## wz-AlN with Si and compensating vacancies on 6.25% and 2.08% of the cation lattice sites, respectively, (0001) film, +2% biaxial strain, one Al44Si3N48 SQS, lowest-barrier unconstrained switching path found, 48 f.u.
DFT-LDA results
remark: not checked against measurements
switching barrier: 65.1 meV per formula unit

## OH-functionalized amorphous SiO2 (4.1 groups/nm²), reaction O-H* + SiMe4 → O-SiMe3* + CH4 (first ligand exchange), periodic cell with a 1.45 nm² cross section
transition-state theory on HSE06-D3(BJ)//r2SCAN+rVV10 with a ωB97M-V cluster correction results
remark: r2SCAN+rVV10 missed its lab check on barriers; one patch of a glass that a learned potential made; the reference surface relaxed to a lower form
log10 of the rate of crossing the barrier in s⁻¹ (from the gas at 1 Torr, per free site, 100 °C): -11.8
log10 of the rate of crossing the barrier in s⁻¹ (from the gas at 1 Torr, per free site, 200 °C): -8.9
log10 of the rate of crossing the barrier in s⁻¹ (from the gas at 1 Torr, per free site, 300 °C): -7.0
log10 of the rate of crossing the barrier in s⁻¹ (from the gas at 1 Torr, per free site, 400 °C): -5.7
log10 of the rate constant of crossing the barrier in s⁻¹ (from the adsorbed state, 100 °C): -8.7
log10 of the rate constant of crossing the barrier in s⁻¹ (from the adsorbed state, 200 °C): -4.0

## pair of neutral Os and Hg atoms in vacuum, most stable electronic state found, E = 0 for the dissociated atoms
scalar-relativistic r2SCAN results
remark: not checked against measurements
interaction energy (0.45 Å apart): 7973.0 eV
interaction energy (0.5 Å apart): 5539.9 eV
interaction energy (0.6 Å apart): 2853.9 eV
interaction energy (0.7 Å apart): 1587.4 eV
interaction energy (0.8 Å apart): 921.4 eV
interaction energy (0.9 Å apart): 552.0 eV

## polar Pca2_1 Hf0.5Zr0.5O2(001) slab between the Ti faces of two TiN(111) electrodes shorted together, 8 cation planes thick, ordered alloy, rock-salt TiN strained to fit the film, abrupt single-domain model, polarization counted from cubic fluorite, with 1/2 O added and 1/2 H added for each outermost cation at its top interface, polarized away from the top interface
RPBE on r2SCAN+rVV10 geometries results
remark: the same calculation in HSE06 missed its lab check; the film became distorted at an interface
electron barrier (interface that the polarization points away from): 0.69 eV
electron barrier (interface that the polarization points toward): 0.29 eV
hole barrier (interface that the polarization points away from): 3.43 eV
hole barrier (interface that the polarization points toward): 3.84 eV

## Sc segregated to a substitutional site at the Σ5 (210)[001] STGB in fcc Cu, one Sc per 0.14 nm² of grain boundary, 0 K tensile test along the boundary normal without Poisson contraction, 30-site bicrystal, smallest width 3.6 Å, boundary separation 12 Å, strain referenced to the pristine bicrystal length, tensile positive
DFT (r2SCAN) results
remark: a rearranged structure's, as it has already given way in part
normal stress (at 24% strain): 12.5 GPa
normal stress (at 27% strain): 11.1 GPa

## 4-layer stack of MoSi2N4 in AbBcBbA CaAbAaC AbBcBbA BcCaCcB stacking, anion positions in capital letters, lowest atomic plane first
optB86b-vdW results
remark: not checked against measurements
valence band maximum relative to the vacuum above: -5.230 eV
conduction band minimum relative to the vacuum above: -3.790 eV

## perovskite BaZrO3 with 1 Al for Zr and 1 F for O in 8 formula units, lowest arrangement found, stress-free, space group P4
r2SCAN+rVV10 results
remark: not checked against measurements; its symmetry isn't settled
calculated band gap: 3.56 eV

## α-Al2O3 (R-3c), C-Zn pair (C_O–Zn_Al), charge 0, spin 1/2, about C1 symmetry, nucleus: Al with 5 O at 1.87 to 1.98 Å and 1 C at 1.94 Å, 1.94 Å from the atom with the most spin
PBEsol on HSE06 geometries results
remark: this charge is never the stable one
quadrupole coupling eQVzz/h of ²⁷Al: -12.0 MHz
net spin on the atom (in its Voronoi cell): 0.001 electrons

## AlN, Ge-Hf pair (Ge_Al–Hf_Al), charge +1, spin 1/2, about C1 symmetry, nucleus: N with 2 Al at 1.87 to 1.88 Å, 1 Ge at 1.94 Å and 1 Hf at 2.05 Å, 1.94 Å from the atom with the most spin
DD-PBE0 on HSE06 geometries results
remark: this charge is never the stable one
isotropic ¹⁴N hyperfine coupling a: 35.3 MHz
axial ¹⁴N hyperfine coupling b (A∥ = a + 2b): 5.46 MHz
net spin on the atom (in its Voronoi cell): 0.116 electrons

## amorphous In-Ga oxide (In:Ga = 3:1), O atom (bonded to 1 In and 2 Ga at 1.85 to 2.14 Å), defect-free, quenched sample 7
DFT (r2SCAN) results
remark: such values missed their lab check; a learned potential made the glass
quadrupole coupling C_Q of ¹⁷O: 5.22 MHz
field-gradient asymmetry η: 0.49

## ZnSe, Mn incorporated on the Zn sublattice (Mn_Zn), chemical potentials referenced to the elemental phases
rev-vdW-DF2 with HSE06 band edges results
remark: not checked against measurements
formation energy with Fermi level in mid gap: 0.59 eV
most stable charge with Fermi level in mid gap: 0.00 e

## Ga-Zn-O in the amorphous phase (Ga:Zn at. ratio 1:1), O atom (bonded to 1 Ga and 2 Zn; 3.18 Å from the defect) at an O vacancy holding one H (charge -1; as H on metal; the missing O was bonded to 1 Ga and 2 Zn; nearest metals Ga at 1.7 Å, Zn at 2.0 Å, Zn at 2.3 Å, Zn at 2.8 Å and Ga at 3.6 Å)
HSE06 on r2SCAN geometries results
remark: such values missed their lab check; a learned potential made the glass; it may ionize in a larger cell; metals trap two of the electrons
quadrupole coupling C_Q of ¹⁷O: 5.17 MHz

## gaseous MoF4Cl, name: chlorotetrafluoromolybdenum
G0W0@ωB97X-D3(BJ)//ωB97X-D3(BJ) results
remark: not checked against measurements
binding energy of occupied level 7 (counted from the highest, with levels of like energy grouped): 14.9 eV
binding energy of occupied level 8 (counted from the highest, with levels of like energy grouped): 15.0 eV
binding energy of occupied level 9 (counted from the highest, with levels of like energy grouped): 15.0 eV
binding energy of occupied level 10 (counted from the highest, with levels of like energy grouped): 15.5 eV
binding energy of occupied level 11 (counted from the highest, with levels of like energy grouped): 16.0 eV
binding energy of occupied level 12 (counted from the highest, with levels of like energy grouped): 16.7 eV

## fluorinated monoclinic HfO2(-111), with 18.3 F per nm², C atom (bonded to 3 H and C; C-C 1.52 Å) of intact adsorbed AlEt3, coverage 0.76 per nm²
HSE06 ΔSCF on r2SCAN+rVV10 geometries results
remark: its lab check passed, but had no case like this; the surface is metastable, as it has a lower form; partly dissociated, with a bond stretched by over 18%; a bond of the surface opens
core-level C 1s binding energy (from the vacuum level of the adsorbate-free surface, calibrated to one measured line): 290.72 eV

## SiH2Cl2 adsorbate on delta-Ni2Si(100) indexed with b < a < c, Ni termination, precovered with CO at 5.7 nm⁻², simulation cell of 1.05 nm² in the surface plane
RPBE//rev-vdW-DF2 results
remark: the same calculation in rev-vdW-DF2 missed its lab check on clean surfaces; the layer rearranges into a higher form than its reference, and a lower one may exist; an adsorbed state may be short-lived
adsorption energy (negative if bound): -0.10 eV

## near-surface C diffusion into the Al-terminated NiAl(100) slab, C coverage 1.5 atoms/nm², from the most stable surface site to the most stable subsurface site up to 2.15 Å deep
rev-vdW-DF2 results
remark: not checked against measurements; the saddle leads to a state with a displaced host atom
overall barrier (without zero-point energy): 2.04 eV
zero-point correction to the barrier: -0.03 eV
rate prefactor (300 °C): 8.8e+12 s⁻¹